HfSHBr (R3m, No. 160), freestanding sheet, 1 layer thick / r2SCAN+D3(BJ) / calculated band gap Eg 2.8 eV
Ti₄NbCN₄ (R3m, No. 160), neutral Nb vacancy (VNb), 40-atom supercell / DFT-HSE06 / electronic DOS in a window of about ±0.4 eV centered on the Fermi energy 0.267 states/eV per atom